We ran vdW-DF-cx on BaCaZnMg (F-43m) and found that its N(E) within ~0.2 eV of EF is 0.866 states/eV per atom and its mean Fermi velocity ⟨vF⟩ is 3.485 10⁵ m/s.

When Gd3RbNa2S6 (C2/m) is calculated with HSE06, the lowest optical phonon frequency at Γ (imaginary shown as negative) is 73.89 1/cm.

We ran r²SCAN+rVV10 on cubic ZrPdCu4 (F-43m) and found that its N(E) within ~0.2 eV of EF is 0.398 states/eV per atom.

We ran TM on tetragonal CuIn2 (I4/mcm) (same cell size and shape as AuIn2) and found that its computed electronic band gap is 0.00 eV.